Simulation summary

[HSE] beta-Ga₂O₃, Be–In defect pair (BeGa–InGa), charge +1, spin 1, on the Ga site with 4 O at a mean 1.84 Å and the Ga site with 6 O at a mean 2.00 Å, about C1 symmetry, nucleus: O with 3 Ga at 1.87 to 2.00 Å, 4.55 Å from the atom with the most spin: a_iso(¹⁷O) = -25.7 MHz, A_dip(¹⁷O) (A∥ = A_iso + 2A_dip) = -19.5 MHz, ¹⁷O quadrupole coupling constant = 1.38 MHz, EFG asymmetry (Vxx − Vyy)/Vzz = 0.15, integrated spin magnetization in the atom's Voronoi volume = 0.229 electrons, s-orbital spin population in the atom's PAW sphere = 0.008 electrons
[r²SCAN on HSE06 geometries] monoclinic HfO₂ (P2₁/c), Ti–O defect pair (Ti_Hf–Oᵢ), charge +1, spin 1/2, about C1 symmetry, nucleus: O with 3 Hf at 2.04 to 2.13 Å and 1 O at 2.33 Å, 2.33 Å from the atom with the most spin (remark: in a test radical the isotropic part was over 25% off the all-electron value): a_iso(¹⁷O) = -24.3 MHz, A_dip(¹⁷O) (A∥ = A_iso + 2A_dip) = -16.2 MHz
[HSE] alpha-Al2O3 (R-3c), Ca on Al's site next to Cl on O's site, charge +1, spin 1/2, about C1 symmetry, nucleus: O with 3 Al at 1.85 to 1.94 Å, 1 Ca at 2.09 Å and 1 O at 2.09 Å, 2.09 Å from the atom with the most spin: a_iso(¹⁷O) = -81.5 MHz, A_dip(¹⁷O) (A∥ = A_iso + 2A_dip) = -67.5 MHz, ¹⁷O quadrupole coupling constant = -6.02 MHz, EFG asymmetry (Vxx − Vyy)/Vzz = 0.26, integrated spin magnetization in the atom's Voronoi volume = 0.400 electrons, s-orbital spin population in the atom's PAW sphere = 0.012 electrons
[DD-PBE0 on HSE06 geometries] HfZrO4 (Pc), Si on Hf's site next to Ta on Hf's site, polar orthorhombic phase, Hf and Zr in alternate (001) planes, charge 0, spin 1/2, about C1 symmetry, nucleus: O with 1 Ta at 2.10 Å, 2 Zr at 2.15 to 2.20 Å and 1 Hf at 2.26 Å, 2.1 Å from the atom with the most spin (remark: this charge is never the stable one): a_iso(¹⁷O) = 1.13 MHz, A_dip(¹⁷O) (A∥ = A_iso + 2A_dip) = -3.79 MHz, integrated spin magnetization in the atom's Voronoi volume = 0.043 electrons
[HSE] α-quartz SiO2 (P3221), Te on O's site, charge +1, spin 1/2, about C1 symmetry, nucleus: O with 2 Si at 1.62 to 1.63 Å, 3.13 Å from the atom with the most spin: a_iso(¹⁷O) = -5.00 MHz, A_dip(¹⁷O) (A∥ = A_iso + 2A_dip) = -2.96 MHz, ¹⁷O quadrupole coupling constant = -5.59 MHz, EFG asymmetry (Vxx − Vyy)/Vzz = 0.01, integrated spin magnetization in the atom's Voronoi volume = 0.023 electrons, s-orbital spin population in the atom's PAW sphere = 0.001 electrons
[HSE] MgO (Fm-3m), Fe on Mg's site, charge +1, spin 5/2, about Oh symmetry, nucleus: O with 1 Fe at 2.05 Å and 5 Mg at 2.12 to 2.18 Å, 2.05 Å from the atom with the most spin, mean of 6 alike: a_iso(¹⁷O) = -10.1 MHz, A_dip(¹⁷O) (A∥ = A_iso + 2A_dip) = -2.57 MHz, ¹⁷O quadrupole coupling constant = -1.60 MHz, EFG asymmetry (Vxx − Vyy)/Vzz = 0.00, integrated spin magnetization in the atom's Voronoi volume = 0.113 electrons, s-orbital spin population in the atom's PAW sphere = 0.006 electrons
[r²SCAN on HSE06 geometries] baddeleyite (ZrO₂), Sc incorporated on the Zr sublattice (ScZr), charge 0, spin 1/2, about C1 symmetry, nucleus: O with 2 Zr at 2.02 to 2.05 Å and 1 Sc at 2.15 Å, 2.74 Å from the atom with the most spin (remark: a lower, rearranged state exists; in a test radical the isotropic part was over 25% off the all-electron value): a_iso(¹⁷O) = -6.84 MHz, A_dip(¹⁷O) (A∥ = A_iso + 2A_dip) = -7.96 MHz
[HSE] hafnon (HfSiO₄), Si–vacancy defect pair (SiHf–VHf), charge 0, spin 1, about C1 symmetry, nucleus: O with 1 Si at 1.70 Å and 1 Hf at 2.38 Å, 3.08 Å from the atom with the most spin: a_iso(¹⁷O) = -20.4 MHz, A_dip(¹⁷O) (A∥ = A_iso + 2A_dip) = -65.3 MHz, ¹⁷O quadrupole coupling constant = -14.9 MHz, EFG asymmetry (Vxx − Vyy)/Vzz = 0.35, integrated spin magnetization in the atom's Voronoi volume = 0.886 electrons, s-orbital spin population in the atom's PAW sphere = 0.012 electrons
[DD-PBE0 on HSE06 geometries] hexagonal La₂O₃ (P3̄m1), Ge–Y defect pair (GeLa–YLa), charge 0, spin 1/2, about Cs symmetry, nucleus: O with 1 Ge at 1.93 Å and 3 La at 2.51 to 2.53 Å, 1.93 Å from the atom with the most spin, mean of 2 alike (remark: this charge is never the stable one): a_iso(¹⁷O) = -101 MHz, A_dip(¹⁷O) (A∥ = A_iso + 2A_dip) = -19.9 MHz, ¹⁷O quadrupole coupling constant = -4.58 MHz, integrated spin magnetization in the atom's Voronoi volume = 0.137 electrons
[DD-PBE0 on HSE06 geometries] wurtzite ZnO (P6₃mc), Pd incorporated on the Zn sublattice (PdZn), charge +2, spin 1, about C3v symmetry, nucleus: O with 4 Zn at 1.94 to 1.98 Å, 4.97 Å from the atom with the most spin, mean of 6 alike: a_iso(¹⁷O) = -1.32 MHz, A_dip(¹⁷O) (A∥ = A_iso + 2A_dip) = -1.17 MHz, ¹⁷O quadrupole coupling constant = -0.39 MHz, integrated spin magnetization in the atom's Voronoi volume = 0.012 electrons